Computed values

Si2N2O on Si(001), N atom (bonded to 1 H at 1.03 Å and 3 Si at 1.83 to 1.93 Å; 4.6 Å from the defect's centre; 4.7 Å into the amorphous Si2N2O from the other interface) at an O vacancy (charge +2; 2.8 Å into the amorphous Si2N2O from the interface) in a stack by r²SCAN ΔSCF on HSE06 geometries (remark: atoms' shifts narrowly missed their lab check; one small model of the interface) -> N 1s chemical shift from the average binding energy in the bulk-like region of the amorphous Si2N2O in the absence of the defect 3.07 eV
wurtzite GaN in P63mc, Mg on Ga's site next to Si on Ga's site, charge 0, atom: N with 1 Si at 1.74 Å, 2 Ga at 1.97 to 1.98 Å and 1 Mg at 2.09 Å, 1.7 Å from the defect by HSE06 ΔSCF on r²SCAN geometries (remark: such values missed their lab check) -> N 1s core-level shift (CLS) referenced to the ideal bulk crystal -0.04 eV
Si4O5N2-on-silicon system with (001) substrate orientation, added N atom (bonded to 3 Si at 1.83 to 1.87 Å; 0.8 Å into the Si from the interface) at a Si dangling bond (backed by three Si, a centre of the Pb family) with N in place of the Si (charge 0; 0.8 Å into the Si from the interface) in a stack by r²SCAN ΔSCF on HSE06 geometries (remark: atoms' shifts narrowly missed their lab check; one small model of the interface; includes this model's interface dipole) -> N 1s chemical shift from the average binding energy in the bulk-like region of the amorphous Si4O5N2 in the absence of the defect -0.28 eV
rocksalt magnesia, nearest-neighbor Ga_Mg–N_O pair, charge 0, atom: N with 1 Ga at 1.92 Å and 5 Mg at 2.09 to 2.13 Å, part of the defect by PBEsol ΔSCF on r²SCAN geometries (remark: such values missed their lab check) -> N 1s binding energy minus that of nitrogen substituting for oxygen in charge state -1 1.33 eV
nitrided 4H-SiC/SiO2 stack with (0001) and (000-1) interfaces, N atom (bonded to 3 Si at 1.71 to 1.89 Å; 2.4 Å from the defect's centre; 1.1 Å into the amorphous SiO2 from the interface at the Si face (0001) of 4H-SiC) at interstitial H (charge -1; 2.1 Å into the amorphous SiO2 from the interface at the Si face (0001) of 4H-SiC) in a stack by HSE06 ΔSCF (remark: atoms' shifts narrowly missed their lab check; one small model of the interface) -> XPS binding-energy shift of N 1s from the same atom's defect-free value -1.82 eV
bare Ir(111) surface, N atom (in C2H6N; bonded to 2 C, and to Ir of the surface) of the adsorbed product of the step Ta(NMe2)5 → Ta(NMe2)4* + NMe2*, coverage 0.98 × 10¹⁴ cm⁻² by r²SCAN ΔSCF on r²SCAN+rVV10 geometries (remark: not checked against measurements; the product may have lower forms) -> core-level N 1s binding-energy shift (relative to N bonded to 2 C and Ta in gaseous Ta(NMe2)5, a mean over 5 such atoms, after adding the adsorbate-free surface's work function) 0.16 eV, initial-state part of the N 1s shift (relative to N bonded to 2 C and Ta in gaseous Ta(NMe2)5, a mean over 5 such atoms, after adding the adsorbate-free surface's work function) 3.15 eV, final-state (screening) part of the N 1s shift (relative to N bonded to 2 C and Ta in gaseous Ta(NMe2)5, a mean over 5 such atoms, after adding the adsorbate-free surface's work function) -2.99 eV
Si3N4 on polar Al0.25Ga0.75N surfaces, N atom (bonded to 3 Si at 1.64 to 1.70 Å; 4.6 Å from the defect's centre; 3.7 Å into the amorphous Si3N4 from the interface at the N face (000-1) of Al0.25Ga0.75N) at an N vacancy (charge +1; 0.8 Å into the Al0.25Ga0.75N from the interface at the N face (000-1) of Al0.25Ga0.75N) in a stack by r²SCAN ΔSCF on HSE06 geometries (remark: atoms' shifts narrowly missed their lab check; one small model of the interface; includes this model's interface dipole) -> N 1s core-level shift relative to the mean binding energy inside defect-free Al0.25Ga0.75N 0.05 eV
bare β-Si3N4(0001), N atom (bonded to 2 C and Si, and to Si of the surface; one of 2 alike) of intact adsorbed SiH(NMe2)3, coverage 0.67 per nm² by r²SCAN ΔSCF on r²SCAN+rVV10 geometries (remark: not checked against measurements; the surface is metastable, as it has a lower form; at best metastable, as a reacted form is lower) -> N 1s core-level shift relative to N bonded to 2 C and Si in gas-phase SiH(NMe2)3 2.06 eV, N 1s BE shift (initial-state only, vs. N bound to 2 C and Si in (Me2N)3SiH gas) 3.63 eV, screening part of the nitrogen 1s chemical shift, ref. N bound to 2 C and Si in gaseous 3DMAS -1.57 eV
rhombohedral LAO in R-3c, No. 167, nearest-neighbor Hf_Al–N_O pair, charge 0, atom: N with 1 Al at 1.86 Å, 1 Hf at 1.98 Å and 4 La at 2.51 to 2.91 Å, part of the defect by PBEsol ΔSCF on r²SCAN geometries (remark: such values missed their lab check) -> N 1s binding energy minus that of nitrogen substituting for oxygen in charge state -1 0.41 eV
bare Ge(100) in the p(2×2) buckled-dimer reconstruction, N atom (in C2H6N; bonded to 2 C, and to Ge of the surface) of the adsorbed product of the step SiH(NMe2)3 → SiH(NMe2)2* + NMe2*, coverage 0.78 × 10¹⁴ cm⁻² by r²SCAN ΔSCF on r²SCAN+rVV10 geometries (remark: not checked against measurements; the product may have lower forms) -> N 1s core-level shift relative to N bonded to 2 C and Si in gas-phase SiH(NMe2)3 -1.28 eV, N 1s BE shift (initial-state only, vs. N bound to 2 C and Si in (Me2N)3SiH gas) 0.95 eV, screening part of the nitrogen 1s chemical shift, ref. N bound to 2 C and Si in gaseous 3DMAS -2.23 eV
bare Ta(110), N atom (in C6H18HfN3; bonded to 2 C and Hf, and to Ta of the surface; one of 2 alike) of the adsorbed product of the step Hf(NMe2)4 → Hf(NMe2)3* + NMe2*, coverage 0.81 per nm² by r²SCAN ΔSCF on r²SCAN+rVV10 geometries (remark: not checked against measurements; the product may have lower forms) -> vacuum-referenced N 1s binding-energy shift (work function of the adsorbate-free surface added) vs. N bonded to 2 C and Hf in gas-phase tetrakis(dimethylamino)hafnium 0.62 eV, initial-state term of the nitrogen 1s core-level shift (CLS) after adding the adsorbate-free surface's work function, taking nitrogen bonded to 2 C and Hf in an isolated Hf[N(CH₃)₂]₄ molecule as zero 2.71 eV, final-state (screening) part of the N 1s shift (relative to N bonded to 2 C and Hf in gaseous Hf(NMe2)4, after adding the adsorbate-free surface's work function) -2.09 eV
hydroxylated α-cristobalite SiO2(101) (single silanols, 4.9 OH/nm²), N atom (in C10H26MoN3O; bonded to C and Mo) of the adsorbed product of the step O-Mo(NtBu)2(NMe2)* + H2O → O-Mo(NtBu)(NHtBu)(NMe2)(OH)* (earlier: Mo(NtBu)2(NMe2)2 binds at O-H and loses NMe2 as HNMe2), coverage 0.61 × 10¹⁴ cm⁻² by r²SCAN ΔSCF on r²SCAN+rVV10 geometries (remark: not checked against measurements; the product may have lower forms) -> core-level N 1s binding-energy shift (relative to N bonded to C and Mo in gaseous Mo(NtBu)2(NMe2)2) 1.68 eV, initial-state part of the N 1s shift (relative to N bonded to C and Mo in gaseous Mo(NtBu)2(NMe2)2) 2.19 eV, final-state (screening) part of the N 1s shift (relative to N bonded to C and Mo in gaseous Mo(NtBu)2(NMe2)2) -0.51 eV
2H-aluminum nitride, nearest-neighbor Sc_Al–Ti_Al pair, charge +1, atom: N with 1 Ti at 1.90 Å, 2 Al at 1.90 Å and 1 Sc at 2.08 Å, 1.9 Å from the defect by PBEsol ΔSCF on r²SCAN geometries (remark: such values missed their lab check) -> N 1s core-level shift (CLS) referenced to the ideal bulk crystal 0.57 eV
Al2O3 on GaN(0001), N atom (bonded to 3 Ga at 1.84 Å; 2.1 Å from the defect's centre; 6.1 Å into the GaN from the interface at the N face (000-1) of GaN) at a Ga vacancy (charge -3; 6.1 Å into the GaN from the interface at the Ga face (0001) of GaN) in a stack by PBEsol ΔSCF on HSE06 geometries (remark: atoms' shifts narrowly missed their lab check; one small model of the interface; the glass has partly ordered) -> XPS binding-energy shift of N 1s from the same atom's defect-free value -2.39 eV, initial-state N 1s binding energy shift relative to the same atom in the defect-free structure -2.45 eV, final-state (screening) contribution to the N 1s binding energy shift relative to the same atom in the defect-free structure 0.06 eV
non-crystalline HfO2 carrying 6.7 fluorine atoms per nm² of surface, N atom (bonded to 2 C and Hf, and to Hf of the surface; one of 2 alike) of intact adsorbed HfCp(NMe2)3, coverage 0.84 × 10¹⁴ cm⁻² by PBEsol ΔSCF on r²SCAN+rVV10 geometries (remark: not checked against measurements; one small patch, and a learned potential made the glass; the surface is metastable, as it has a lower form) -> N 1s core-level shift (CLS) vs. N bonded to 2 C and Hf in gas-phase CpHf(NMe2)3, averaged over 3 such atoms 0.94 eV
Si3N4 on polar GaN surfaces, N atom (bonded to 4 Si at 1.77 to 1.96 Å; 3.4 Å from the defect's centre; 3.6 Å into the amorphous Si3N4 from the interface at the Ga face (0001) of GaN) at an N vacancy (charge +3; 5.3 Å into the amorphous Si3N4 from the interface at the N face (000-1) of GaN) in a stack by r²SCAN ΔSCF on HSE06 geometries (remark: atoms' shifts narrowly missed their lab check; one small model of the interface; includes a wider rearrangement of the stack) -> XPS binding-energy shift of N 1s from the same atom's defect-free value 2.37 eV
SiO2 film on Si3N4, N atom (bonded to 3 Si at 1.66 to 1.80 Å; 2.6 Å from the defect's centre; 4.0 Å into the amorphous Si3N4 from the interface) at interstitial O (charge -2; 3.2 Å into the amorphous Si3N4 from the interface) in a stack by r²SCAN ΔSCF on HSE06 geometries (remark: atoms' shifts narrowly missed their lab check; one small model of the interface; not converged with the cell's size) -> XPS binding-energy shift of N 1s from the same atom's defect-free value -1.20 eV
bare a-InGaZnO4, N atom (bonded to 2 C and Zr, and to Ga of the surface) of intact adsorbed ZrCp(NMe2)3, coverage 0.86 × 10¹⁴ cm⁻² by HSE06 ΔSCF on r²SCAN+rVV10 geometries (remark: not checked against measurements; one small patch, and a learned potential made the glass; at best metastable, as a reacted form is lower) -> N 1s core-level binding-energy shift relative to N bonded to 2 C and Zr in gaseous ZrCp(NMe2)3, averaged over 3 such atoms 1.35 eV
hydroxyl-covered β-Ga2O3(010) slab with 5.8 terminal and 5.8 bridging OH per nm² of surface, N atom (in C9H17N2Zr; bonded to 2 C and Zr) of the adsorbed product of the step O-H* + ZrCp(NMe2)3 → O-Zr(C5H5)(NMe2)2* + HNMe2, coverage 0.73 × 10¹⁴ cm⁻² by HSE06 ΔSCF on r²SCAN+rVV10 geometries (remark: not checked against measurements; the product may have lower forms) -> N 1s core-level binding-energy shift relative to N bonded to 2 C and Zr in gaseous ZrCp(NMe2)3, averaged over 3 such atoms -0.33 eV
clean (10-10) surface of wurtzite ZnO, N atom (in H3N2; bonded to 2 H and N, and to Zn of the surface) of the adsorbed product of the step N2H4 → NHNH2* + H* (N2H4 dissociates at a bond to H), coverage 0.75 × 10¹⁴ cm⁻² by PBEsol ΔSCF on r²SCAN+rVV10 geometries (remark: not checked against measurements; the product may have lower forms) -> N 1s binding energy shift relative to N bonded to 2 H and N in gas-phase N2H4 -0.44 eV
hydroxylated (0001) slab of hexagonal La2O3 (OH coverage: 10.0 nm⁻²), N atom (in C6H16N2Zr; bonded to 2 C and Zr; accepting an H bond from O; one of 2 alike) of the adsorbed product of the step O-H* + O-Zr(NEtMe)3* → (O)2Zr(NEtMe)2* + HNEtMe (earlier: Zr(NEtMe)4 binds at O-H and loses NEtMe as HNEtMe), coverage 0.83 × 10¹⁴ cm⁻² by HSE06 ΔSCF on r²SCAN+rVV10 geometries (remark: not checked against measurements; one of several forms of this termination; the surface is metastable, as it has a lower form; the product may have lower forms; a little less sure, as it converged slowly) -> ΔBE(N 1s) vs. N bonded to 2 C and Zr in Zr(NEtMe)4(g) -1.86 eV